Within HSE, a Si vacancy near the interface of SiO2 on the polar faces of 4H-SiC (model 4) (3.8 Å beneath the SiO2-covered (000-1) C face of 4H-SiC, interface 2, site coordinated to 4 C) (remark: one site in one model; this method missed its lab check) is found to have a vertical transition level for charge -2 to -3 above the VBM of 4H-SiC of 3.14 eV, a Franck-Condon shift in the final state of the -2 → -3 charge transition of 0.35 eV, a vertical transition level for charge -3 to -2 above the VBM of 4H-SiC of 2.41 eV, a Franck-Condon shift in the final state of the -3 → -2 charge transition of 0.37 eV and a ΔQ between the relaxed geometries of charge states -2 and -3 of 0.9 amu^½ Å. a Si DB backed by three C atoms near the 4H-SiC(0001)/Al2O3 interface (depth 0.9 Å in the 4H-SiC, Al2O3 on Si-face (0001), interface 1) was studied in HSE (remark: one site in one model; this method failed its lab check), where its vertical transition level for charge 0 to -1 above the VBM of 4H-SiC equals 3.33 eV, its Franck-Condon shift in the final state of the 0 → -1 charge transition equals 0.78 eV, its vertical transition level for charge -1 to 0 above the VBM of 4H-SiC equals 1.47 eV, its Franck-Condon shift in the final state of the -1 → 0 charge transition equals 1.07 eV and its ΔQ between the relaxed geometries of charge states 0 and -1 equals 2.4 amu^½ Å.